Relaxed structures from a DFT study of interstitial H in amorphous In-Hf oxide (In:Hf = 5:1)

They can include metastable forms and reference structures, such as a clean host or a free molecule. Learned potentials proposed many of the starting structures, and made any amorphous part.

A periodic cell (HHf10In50O95, charge -1), relaxed in r2SCAN:
156
Lattice="12.6214 0 0 0 12.6214 0 0 0 12.6214" pbc="T T T"
O 1.913 0.411 0.029
O 2.419 6.587 0.007
O 6.681 3.608 0.186
In 9.876 12.355 0.231
O 3.861 8.992 0.321
O 0.626 3.431 0.361
O 9.448 10.295 0.41
In 2.555 2.403 0.598
In 2.985 11.022 0.63
O 11.353 1.168 0.662
In 0.605 5.85 0.695
In 6.085 0.44 0.818
O 12.296 7.989 0.784
O 5.389 6.2 0.996
O 8.29 5.937 1.117
In 0.208 12.496 1.136
O 3.356 4.3 1.318
O 4.637 1.764 1.431
In 11.378 3.204 1.49
In 10.15 7.099 1.538
O 6.593 9.648 1.648
O 11.415 5.437 1.711
In 3.644 7.252 1.665
In 5.361 3.942 1.772
O 1.196 10.783 1.775
O 9.316 2.882 1.897
In 6.902 7.498 1.884
Hf 8.506 10.364 2.277
O 9.418 12.25 2.309
O 8.777 8.371 2.398
In 0.184 9.058 2.457
O 3.66 11.665 2.505
O 6.752 11.818 2.466
O 2.079 8.215 2.632
O 2.125 2.265 2.69
In 8.527 4.537 2.734
O 1.069 5.319 2.7
O 5.151 8.188 3.043
O 6.534 4.996 3.23
O 11.095 10.163 3.217
Hf 5.216 10.388 3.2
O 0.098 0.141 3.296
Hf 2.689 4.359 3.345
In 3.946 1.215 3.388
O 6.917 2.044 3.398
O 9.811 5.961 3.522
O 11.72 3.321 3.627
O 3.629 6.087 3.671
O 11.708 7.666 3.715
O 4.507 3.269 3.797
Hf 12.001 5.652 3.893
In 1.909 11.306 3.89
In 10.773 12.206 3.864
In 7.552 0.222 4.141
In 0.782 1.941 4.339
O 8.555 10.621 4.303
O 5.247 12.526 4.391
O 3.452 10.018 4.574
Hf 6.418 3.418 4.736
In 5.379 6.77 4.711
In 2.291 7.95 4.655
O 0.778 9.647 4.73
O 2.435 0.53 4.838
O 8.444 4.011 4.947
O 6.038 10.021 4.885
O 9.486 0.903 4.989
O 1.772 3.706 5.014
O 7.283 7.546 5.143
Hf 11.349 9.224 5.091
In 10.305 2.89 5.221
O 0.926 6.411 5.171
H 4.879 12.363 5.292
In 8.969 6.287 5.388
O 11.049 5.123 5.656
O 10.986 11.219 5.737
O 5.67 5.01 5.802
O 9.643 8.41 5.826
Hf 7.755 9.508 5.83
O 12.116 1.54 5.916
O 3.922 7.686 6.016
O 7.378 12.155 6.146
O 5.907 2.475 6.46
In 4.389 9.938 6.471
In 1.558 5.029 6.612
In 12.591 11.911 6.881
O 4.395 12.076 6.886
In 9.311 12.346 6.931
In 2.523 0.288 7.068
O 11.898 9.068 7.162
O 10.266 2.992 7.315
O 6.191 9.253 7.274
In 6.128 0.631 7.409
O 9.12 6.355 7.483
O 1.86 2.19 7.603
Hf 5.363 4.252 7.649
O 3.425 5.088 7.57
O 8.772 10.271 7.613
In 10.861 5.138 7.765
In 12.3 2.252 7.919
O 1.558 6.973 7.89
O 0.179 4.385 7.998
Hf 3.712 7.083 8.041
O 11.034 0.17 8.091
O 3.083 9.198 8.074
O 5.576 6.338 8.222
In 10.055 8.447 8.187
O 7.275 4.224 8.291
In 0.993 9.102 8.322
O 8.147 0.947 8.452
O 4.764 2.724 8.902
In 8.84 2.972 8.857
In 7.526 6.291 8.859
O 0.392 11.101 9.031
O 11.226 6.784 9.13
In 6.852 9.917 9.061
O 6.177 11.995 9.101
O 8.178 8.242 9.416
O 2.943 0.368 9.497
In 2.681 2.578 9.48
O 10.607 4 9.628
In 0.719 6.197 9.63
In 11.074 11.559 9.815
O 0.339 1.711 9.984
O 3.354 6.925 10.038
O 10.534 9.569 10.091
O 1.758 4.403 10.229
O 4.987 9.681 10.285
Hf 7.65 0.259 10.417
O 0.91 8.363 10.369
In 4.464 11.857 10.412
O 7.842 2.417 10.598
O 8.272 5.497 10.632
In 1.25 12.336 10.621
O 9.661 0.051 10.761
O 5.357 5.006 10.797
In 5.67 2.928 10.871
In 10.281 5.704 10.977
In 3.031 8.709 10.97
O 7.523 10.743 10.958
In 12.326 3.417 11.061
O 5.782 0.857 11.195
O 2.577 10.768 11.185
O 3.553 2.911 11.443
In 3.381 5.176 11.427
O 12.346 5.62 11.395
In 8.791 9.021 11.396
In 11.931 8.992 11.619
O 12.166 11.299 11.81
O 10.174 7.568 12.016
In 6.837 5.786 12.089
O 10.458 3.733 12.182
O 7.088 7.964 12.189
In 5.845 9.634 12.245
In 8.62 2.791 12.543
O 7.984 0.699 12.606
O 4.942 11.517 12.565

A periodic cell (HHf10In50O95, charge -1), relaxed in HSE06:
156
Lattice="12.6214 0 0 0 12.6214 0 0 0 12.6214" pbc="T T T"
O 1.899 0.418 0.037
O 2.421 6.526 0.037
O 6.675 3.614 0.182
In 9.851 12.369 0.245
O 3.85 8.983 0.293
O 0.604 3.422 0.355
O 9.42 10.317 0.401
In 2.542 2.412 0.608
In 2.984 11.012 0.629
O 11.341 1.143 0.697
In 0.597 5.823 0.693
In 6.082 0.425 0.815
O 12.293 7.995 0.776
O 5.398 6.219 1.008
O 8.274 5.946 1.127
In 0.21 12.485 1.137
O 4.656 1.749 1.446
O 3.373 4.269 1.363
In 11.36 3.197 1.485
In 10.133 7.086 1.516
O 6.573 9.657 1.64
O 11.41 5.442 1.707
In 3.648 7.248 1.66
In 5.365 3.914 1.775
O 1.197 10.776 1.776
O 9.3 2.915 1.871
In 6.895 7.52 1.866
Hf 8.488 10.363 2.266
O 9.419 12.231 2.324
O 8.774 8.373 2.365
In 0.196 9.038 2.453
O 3.656 11.644 2.495
O 6.752 11.818 2.466
O 2.092 8.208 2.636
O 2.126 2.254 2.693
In 8.53 4.549 2.744
O 1.063 5.288 2.698
O 5.164 8.181 3.048
O 6.535 4.936 3.218
O 11.133 10.149 3.231
Hf 5.213 10.389 3.214
O 0.091 0.137 3.29
In 3.94 1.208 3.388
O 6.939 2.02 3.445
Hf 2.697 4.352 3.36
O 9.811 5.972 3.519
O 11.699 3.307 3.623
O 3.636 6.083 3.673
O 11.742 7.658 3.733
O 4.506 3.24 3.821
Hf 12.001 5.646 3.89
In 1.915 11.286 3.883
In 10.785 12.181 3.862
In 7.577 0.204 4.135
In 0.774 1.931 4.328
O 8.55 10.601 4.294
O 5.232 12.511 4.38
O 3.465 10.025 4.579
Hf 6.421 3.407 4.745
In 5.376 6.772 4.719
In 2.294 7.931 4.652
O 0.805 9.633 4.738
O 2.424 0.51 4.82
O 8.457 4.01 4.943
O 6.044 10.015 4.893
O 9.515 0.882 4.989
O 1.765 3.683 5.019
Hf 11.375 9.219 5.099
In 10.303 2.878 5.227
O 0.952 6.383 5.169
O 7.287 7.53 5.152
H 4.868 12.354 5.277
In 8.985 6.293 5.388
O 11.041 5.136 5.655
O 11.013 11.213 5.737
O 5.683 5.014 5.8
O 9.659 8.406 5.822
Hf 7.758 9.491 5.825
O 12.133 1.554 5.926
O 3.921 7.693 6.011
O 7.395 12.175 6.135
O 5.91 2.478 6.49
In 4.389 9.945 6.471
In 1.566 5.012 6.609
In 12.586 11.923 6.9
O 4.385 12.087 6.886
In 9.318 12.332 6.926
In 2.515 0.294 7.041
O 11.903 9.063 7.178
O 10.276 2.99 7.316
O 6.188 9.276 7.28
In 6.14 0.617 7.387
O 3.43 5.103 7.542
O 9.122 6.361 7.481
O 1.875 2.179 7.624
O 8.773 10.268 7.593
Hf 5.37 4.265 7.652
In 10.853 5.136 7.757
In 12.321 2.269 7.911
O 1.56 6.973 7.909
O 0.17 4.392 7.979
Hf 3.704 7.086 8.035
O 11.021 0.138 8.096
O 3.074 9.201 8.061
O 5.575 6.339 8.233
In 10.057 8.453 8.185
O 7.284 4.239 8.294
In 0.992 9.104 8.331
O 8.155 0.948 8.448
In 8.832 2.972 8.841
O 4.744 2.786 8.938
In 7.53 6.303 8.854
O 0.394 11.105 9.043
O 11.221 6.78 9.122
In 6.853 9.934 9.057
O 6.177 12.019 9.097
O 8.18 8.259 9.403
O 2.945 0.388 9.541
In 2.682 2.582 9.495
O 10.576 4.022 9.617
In 0.695 6.196 9.62
In 11.077 11.559 9.832
O 0.314 1.733 9.975
O 3.377 6.959 10.041
O 10.541 9.571 10.098
O 1.765 4.423 10.204
O 4.987 9.72 10.279
Hf 7.652 0.275 10.414
O 0.913 8.366 10.369
In 4.473 11.884 10.419
O 7.839 2.427 10.588
O 8.261 5.549 10.642
In 1.255 12.336 10.626
O 9.657 0.037 10.775
O 5.35 5.013 10.833
In 5.653 2.938 10.889
In 3.047 8.75 10.931
O 7.52 10.746 10.939
In 10.275 5.715 10.957
In 12.303 3.418 11.059
O 5.783 0.87 11.199
O 2.582 10.782 11.193
In 3.372 5.196 11.389
O 12.336 5.606 11.385
In 8.79 9.028 11.389
O 3.532 2.931 11.462
In 11.938 8.991 11.614
O 12.183 11.294 11.803
O 10.17 7.572 12.008
In 6.828 5.799 12.099
O 10.452 3.72 12.169
O 7.083 7.984 12.18
In 5.835 9.638 12.236
In 8.605 2.807 12.53
O 7.975 0.717 12.609
O 4.939 11.518 12.558

A periodic cell (Hf10In50O95), relaxed in r2SCAN:
155
Lattice="12.6214 0 0 0 12.6214 0 0 0 12.6214" pbc="T T T"
O 1.979 0.47 0.016
O 2.437 6.495 0.084
O 6.684 3.639 0.168
O 3.782 9.021 0.168
In 9.968 12.456 0.271
O 0.663 3.443 0.382
O 9.563 10.371 0.364
In 2.658 2.433 0.601
In 2.932 11.018 0.586
In 0.625 5.8 0.705
O 12.345 8.022 0.674
In 6.105 0.5 0.776
O 11.49 1.161 0.815
O 5.34 6.204 0.957
O 8.248 5.952 1.127
O 4.647 1.775 1.473
In 11.392 3.243 1.522
O 3.339 4.225 1.492
In 10.102 7.082 1.452
In 0.572 0.358 1.572
In 3.63 7.38 1.596
O 6.542 9.688 1.644
O 11.431 5.485 1.726
In 5.372 3.902 1.77
O 1.125 10.934 1.765
O 9.333 2.978 1.898
In 6.856 7.544 1.86
Hf 8.477 10.405 2.179
O 8.771 8.41 2.269
In 0.119 9.156 2.309
O 6.791 11.867 2.348
O 9.385 12.296 2.285
O 3.587 11.585 2.529
O 1.998 1.828 2.628
O 2.008 8.318 2.643
O 1.042 5.211 2.729
In 8.486 4.601 2.759
O 5.111 8.181 3.011
O 6.462 4.998 3.232
O 11.102 10.162 3.217
Hf 5.258 10.537 3.234
O 6.947 2.119 3.354
Hf 2.727 4.418 3.434
In 3.969 1.105 3.473
O 9.834 6.038 3.508
O 0.042 0.102 3.582
O 11.728 3.271 3.72
O 3.591 6.145 3.707
O 11.884 7.743 3.791
In 10.668 12.226 3.841
O 4.429 3.183 3.866
Hf 12.008 5.695 3.895
In 1.927 11.258 3.958
In 7.453 0.24 4.114
O 8.428 10.589 4.177
O 5.296 12.425 4.332
In 0.833 1.878 4.52
In 2.407 7.845 4.605
Hf 6.36 3.404 4.731
In 5.433 6.787 4.691
O 3.343 9.882 4.656
O 8.391 4.106 4.947
O 5.961 9.91 4.914
O 9.419 0.969 4.995
O 1.806 3.631 5.05
O 2.405 0.401 5.089
O 1.013 6.351 5.145
O 7.313 7.56 5.112
Hf 11.315 9.245 5.074
In 10.179 2.957 5.164
O 0.605 10.159 5.208
In 8.989 6.332 5.402
O 11.029 5.191 5.646
O 10.655 11.196 5.675
O 5.606 4.991 5.782
O 9.627 8.455 5.834
Hf 7.737 9.566 5.824
O 3.973 7.621 6.048
O 12.294 1.196 6.093
O 7.395 12.027 6.11
O 5.963 2.422 6.459
In 4.422 9.899 6.489
In 1.586 4.991 6.637
In 12.415 11.75 6.603
In 9.279 12.368 6.948
O 10.344 2.937 7.245
O 11.826 9.188 7.226
O 4.374 11.897 7.203
In 2.627 0.264 7.322
In 6.085 0.501 7.286
O 6.239 9.236 7.298
O 9.16 6.381 7.504
O 1.864 2.142 7.641
Hf 5.426 4.226 7.644
O 3.439 4.995 7.636
O 8.755 10.284 7.672
In 10.91 5.137 7.754
O 1.577 6.944 7.804
In 12.313 2.183 7.957
O 0.189 4.31 7.96
Hf 3.758 7.001 8.025
O 1.214 11.382 8.047
O 11.09 0.002 8.095
In 1.099 9.13 8.05
O 7.346 4.236 8.236
O 5.616 6.301 8.206
In 10.021 8.443 8.191
O 3.192 9.091 8.178
O 8.227 0.95 8.429
In 8.883 2.962 8.804
O 4.804 2.748 8.911
In 7.554 6.293 8.88
O 11.273 6.783 9.119
In 6.919 9.98 9.05
O 6.256 12.077 9.117
In 2.74 2.721 9.453
O 8.17 8.239 9.456
O 2.985 0.548 9.602
O 10.611 3.999 9.589
In 0.773 6.303 9.63
In 10.938 11.541 9.792
O 0.284 1.726 10.005
O 3.297 6.944 10.032
O 10.506 9.548 10.051
O 1.754 4.452 10.222
O 0.936 8.497 10.157
O 5.053 9.784 10.251
Hf 7.698 0.322 10.429
In 4.514 11.959 10.402
O 7.87 2.469 10.565
O 5.407 5.069 10.732
O 8.291 5.492 10.656
In 3.097 8.899 10.659
In 1.272 12.494 10.665
O 9.712 0.162 10.811
In 5.722 2.987 10.854
In 10.31 5.718 10.921
O 7.567 10.8 10.976
In 12.377 3.47 11.058
O 2.612 10.894 11.084
O 5.823 0.916 11.217
O 12.323 11.226 11.306
In 3.435 5.26 11.389
O 12.375 5.672 11.383
In 8.791 9.055 11.418
O 3.614 3.047 11.464
In 11.977 8.968 11.481
O 10.172 7.571 11.973
In 6.829 5.833 12.082
O 10.514 3.748 12.178
O 7.068 8.015 12.203
In 5.813 9.69 12.238
In 8.64 2.865 12.524
O 8.039 0.779 12.612
O 4.906 11.57 12.571
